Simulation summary

Ag2AuSn2 in P-1
functional: r²SCAN
interband contribution to ε2 at 3 eV: 11
interband contribution to ε2 at 5 eV: 4.8

La2Cu3GaGe4 in P-4m2
functional: r²SCAN
interband contribution to ε2 at 0.5 eV: 56
interband contribution to ε2 at 0.75 eV: 45
interband contribution to ε2 at 1 eV: 37
interband contribution to ε2 at 1.25 eV: 28
interband contribution to ε2 at 1.5 eV: 24
interband contribution to ε2 at 2 eV: 24

Fe2NiCu in Pmmm
functional: r²SCAN
interband contribution to ε2 at 3 eV: 14
interband contribution to ε2 at 5 eV: 6.2

ZrMoSi in I4/mmm
functional: r²SCAN
interband contribution to ε2 at 3 eV: 17
interband contribution to ε2 at 5 eV: 8.2

Ca4MgPd5 in P4/mmm
functional: r²SCAN
interband contribution to ε2 at 0.5 eV: 52
interband contribution to ε2 at 0.75 eV: 53
interband contribution to ε2 at 1 eV: 43
interband contribution to ε2 at 1.25 eV: 19
interband contribution to ε2 at 1.5 eV: 11
interband contribution to ε2 at 2 eV: 6.9

LaPdIn in P-62m
functional: r²SCAN
interband contribution to ε2 at 3 eV: 12
interband contribution to ε2 at 5 eV: 7.3

Sr2AgIn2 in Amm2
functional: r²SCAN
interband contribution to ε2 at 0.5 eV: 53
interband contribution to ε2 at 0.75 eV: 33
interband contribution to ε2 at 1 eV: 34
interband contribution to ε2 at 1.25 eV: 23
interband contribution to ε2 at 1.5 eV: 11
interband contribution to ε2 at 2 eV: 8.6

CaHgPb in P63/mmc
functional: r²SCAN
interband contribution to ε2 at 3 eV: 11
interband contribution to ε2 at 5 eV: 4.3

Sr6Ag5Au in Cmmm
functional: r²SCAN
interband contribution to ε2 at 3 eV: 5.6
interband contribution to ε2 at 5 eV: 4.0

MgIrSi in Pnma
functional: r²SCAN
interband contribution to ε2 at 0.5 eV: 35
interband contribution to ε2 at 0.75 eV: 28
interband contribution to ε2 at 1 eV: 15
interband contribution to ε2 at 1.25 eV: 12
interband contribution to ε2 at 1.5 eV: 15
interband contribution to ε2 at 2 eV: 19

BaCuSi in P213
functional: r²SCAN
interband contribution to ε2 at 0.5 eV: 70
interband contribution to ε2 at 0.75 eV: 18
interband contribution to ε2 at 1 eV: 4.5
interband contribution to ε2 at 1.25 eV: 11
interband contribution to ε2 at 1.5 eV: 19
interband contribution to ε2 at 2 eV: 16

BaRuSnP in P4/nmm
functional: r2SCAN+rVV10
interband contribution to ε2 at 0.5 eV: 8.7
interband contribution to ε2 at 0.75 eV: 13
interband contribution to ε2 at 1 eV: 13
interband contribution to ε2 at 1.25 eV: 17
interband contribution to ε2 at 1.5 eV: 18
interband contribution to ε2 at 2 eV: 11

Mg3HfPt2 in Pmc21
functional: r²SCAN
interband contribution to ε2 at 0.5 eV: 94
interband contribution to ε2 at 0.75 eV: 71
interband contribution to ε2 at 1 eV: 41
interband contribution to ε2 at 1.25 eV: 31
interband contribution to ε2 at 1.5 eV: 25
interband contribution to ε2 at 2 eV: 18

Pd5Pt2Au5 in C2/m
functional: r²SCAN
interband contribution to ε2 at 3 eV: 11
interband contribution to ε2 at 5 eV: 4.9

Y2Zn15Ga2 in R-3m
functional: r²SCAN
interband contribution to ε2 at 3 eV: 22
interband contribution to ε2 at 5 eV: 5.1

Ag4Te2Se in C2/m
functional: r²SCAN
interband contribution to ε2 at 0.5 eV: 6.8
interband contribution to ε2 at 0.75 eV: 5.6
interband contribution to ε2 at 1 eV: 7.3
interband contribution to ε2 at 1.25 eV: 8.5
interband contribution to ε2 at 1.5 eV: 12
interband contribution to ε2 at 2 eV: 10

ReIr in P-6m2
functional: r²SCAN
interband contribution to ε2 at 0.5 eV: 16
interband contribution to ε2 at 0.75 eV: 19
interband contribution to ε2 at 1 eV: 23
interband contribution to ε2 at 1.25 eV: 21
interband contribution to ε2 at 1.5 eV: 20
interband contribution to ε2 at 2 eV: 23

Y6As2TeS3 in C2/m
functional: r²SCAN
interband contribution to ε2 at 0.5 eV: 71
interband contribution to ε2 at 0.75 eV: 25
interband contribution to ε2 at 1 eV: 9.1
interband contribution to ε2 at 1.25 eV: 6.2
interband contribution to ε2 at 1.5 eV: 3.9
interband contribution to ε2 at 2 eV: 2.6

LuFe4Al8 in I4/mmm
functional: r²SCAN
interband contribution to ε2 at 3 eV: 15
interband contribution to ε2 at 5 eV: 12

Cu9Au2Ge in P4/mmm
functional: r²SCAN
interband contribution to ε2 at 3 eV: 7.7
interband contribution to ε2 at 5 eV: 5.9

MgIrB in P6222
functional: r²SCAN
interband contribution to ε2 at 0.5 eV: 56
interband contribution to ε2 at 0.75 eV: 17
interband contribution to ε2 at 1 eV: 11
interband contribution to ε2 at 1.25 eV: 14
interband contribution to ε2 at 1.5 eV: 17
interband contribution to ε2 at 2 eV: 18

BaLa2Te3 in Immm
functional: r2SCAN+rVV10
interband contribution to ε2 at 3 eV: 2.0
interband contribution to ε2 at 5 eV: 8.0

Y2Pt5Ga4 in Fmmm
functional: r²SCAN
interband contribution to ε2 at 3 eV: 9.8
interband contribution to ε2 at 5 eV: 8.1

CaMnC in P4/nmm
functional: r2SCAN+rVV10
interband contribution to ε2 at 3 eV: 5.2
interband contribution to ε2 at 5 eV: 6.4